Simulation summary

## tetragonal CaPdGa$_2$Ge(100) in I4mm, 6.2 Å film
DFT-PBEsol results
calculated bandgap energy: 0.0 eV

## HfAl, slab cut parallel to the (110) plane, about 12 Å thick, with Zr for the outermost Hf
rev-vdW-DF2 results
calculated bandgap energy: 0.0 eV

## Au5CuBi4, (110) film, about 12 Å thick, with P for the outermost Bi
N12 results
calculated bandgap energy: 0.0 eV

## cubic Mg$_3$Gd(110) in Fm$\bar{3}$m, 5.1 Å film
DFT-HSE06 results
remark: not the ground state
calculated bandgap energy: 0.0 eV